DFT results

O vacancy near the interface of monoclinic HfO2 with its (001) face on amorphous SiO2, 2.5 Å into the monoclinic HfO2 from interface 1, total charge 0, reaction: among the atoms of the O vacancy + H2, a step that breaks Hf-H and forms Hf-H and Hf-H by DFT-r2SCAN (remark: one path at one site in one model; the path dips below its end; the products have a lower arrangement; not checked against measurements) -> ΔEFS vs. neutral site + H2(g) -0.77 eV
V_O near the a-Al2O3/a-In3GaZn2O8 interface, 6.6 Å into the amorphous In3GaZn2O8 from interface 2, total charge 0, reaction: the O vacancy + H2 → 2 H on its cations by DFT-HSE06 (remark: one path at one site in one model; the H2 is bound to the site; an end point may not be fully relaxed; may include a change elsewhere in the stack; not checked against measurements) -> ΔEFS vs. neutral site + H2(g) 1.56 eV